First-principles data

| crystal | space group | functional | result |
|---|---|---|---|
| Au7Zn2Ga2 | Imm2 | r2SCAN | plasma frequency 6.48 eV; rms Fermi velocity 10.0 ×10⁵ m/s; resistivity times mean free path 12.5 ×10⁻¹⁶ Ω m²; lowest plasma frequency 5.46 eV; highest plasma frequency 7.48 eV; resistivity times mean free path along best axis 10.1 ×10⁻¹⁶ Ω m² |
| SrZnCr2O8 | R-3 | r2SCAN | mean Bader charge (Sr) 1.71 e; mean Bader charge (Zn) 1.48 e; mean Bader charge (Cr) 2.17 e; mean Bader charge (O) -0.94 e |
| ZrFeCoAl | F-43m | HSE06 | theoretical band gap 0.0 eV |
| AuInSe2 | P-42_1m | r2SCAN+rVV10 | mean Bader charge (Au) -0.07 e; mean Bader charge (In) 1.13 e; mean Bader charge (Se) -0.53 e |
| SrNpHfO6 | P-31c | r2SCAN+U | formation energy -3.4 eV/atom |
| Rb4NiF6 | R-3c | HSE06 | theoretical band gap 6.0 eV |
| HfZrAu2Ga2 | P-6m2 | r2SCAN | mean Bader charge (Hf) 1.60 e; mean Bader charge (Zr) 1.72 e; mean Bader charge (Au) -1.48 e; mean Bader charge (Ga) -0.18 e |
| MgAg2Al | P4/mmm | r2SCAN | field gradient Vzz (Mg) -0.50 ×10²¹ V/m²; field gradient's asymmetry (Mg) 0.00; quadrupole coupling size (Mg) 2.41 MHz; highest NQR line (Mg) 0.723 MHz; field gradient Vzz (Ag) -2.04 ×10²¹ V/m²; field gradient's asymmetry (Ag) 0.44 |
| BaSrAuI | R3m | r2SCAN+rVV10 | mean electron effective mass 0.22 m_e |
| HfTiSi2O8 | I-4m2 | r2SCAN shifted to the HSE06 gap | onset of direct absorption at 1 per μm 4.46 eV; theoretical onset above band gap 0.21 eV; onset of direct absorption at 10 per μm 4.70 eV; direct absorption at 589 nm 0.00 per μm; efficiency of an ideal solar cell 0.5 μm thick by direct absorption 0.0 % |
| LaPdGa4 | Cmcm | r2SCAN | width of hyperbolic range 0.00 eV; mean interband ε2 from 800 to 2500 nm 53 |
| Ta2W2Ru | I4/mmm | r2SCAN | colour CIELAB (L*) 80; colour CIELAB (a*) 0.00; colour CIELAB (b*) -1; colour CIELAB (C*) 1 |
| MgRhAuZn | Pmmm | r2SCAN | shear modulus 61.1 GPa; Young's modulus 160 GPa; Poisson ratio 0.31; density 10.8 g/cm³; hydrostatic bulk modulus 139 GPa; universal anisotropy index 0.93 |
| Na3Ce2ThS6 | C2/m | r2SCAN | volume 25 Å³/atom |
| CsKPdCl6 | P312 | r2SCAN+rVV10 | mean electron effective mass 11.00 m_e |
| MgPd8As2 | Cm | r2SCAN | states at the Fermi level per eV per atom of its element (Pd 4d) 0.28; states at the Fermi level per eV per atom of its element (As 4s) 0.095; states at the Fermi level per eV per atom of its element (As 4p) 0.38 |
| C10H12MnN6O2Se2 | P2_1/c | r2SCAN+rVV10 | mean Bader basin volume (Mn) 10.1 Å³; mean Bader basin volume (C) 10.4 Å³; mean Bader basin volume (O) 17.9 Å³; mean Bader basin volume (N) 17.4 Å³; mean Bader basin volume (H) 4.9 Å³; mean Bader basin volume (Se) 38.9 Å³ |
| CoNiGa3 | Imma | r2SCAN | nearest neighbours (Co–Ga) 2.36 Å; nearest neighbours (Ni–Ga) 2.41 Å |
| TiTa14Ru | Cmmm | r2SCAN | quadrupole coupling size (Ru) 9.52 MHz; highest NQR line (Ru) 2.72 MHz |
| Hf6NiSb2 | P-62m | r2SCAN | nearest neighbours (Hf–Ni) 2.58 Å; nearest neighbours (Hf–Sb) 2.96 Å |
| CeIr2Ge2 | P4/nmm | r2SCAN | net magnetic moment 0.2 μB/atom |
| Pd8Cu2Ga | C2/m | r2SCAN | electrons per atom (filled shells, Ga 4p) 2.0; band centre from the Fermi level (filled shells, Ga 4p) -3.88 eV |
| Ba2PtSe | R-3m | r2SCAN+rVV10 | energy above hull 98 meV/atom; cohesive energy 4.85 eV/atom; density 6.69 g/cm³; formation energy with spin-orbit coupling -1.475 eV/atom |
| MgV6O15 | Cm | r2SCAN+U | electrons per atom (filled shells, V 3d) 2.9; band centre from the Fermi level (filled shells, V 3d) -5.00 eV; electrons per atom (filled shells, O 2p) 4.8; band centre from the Fermi level (filled shells, O 2p) -4.45 eV |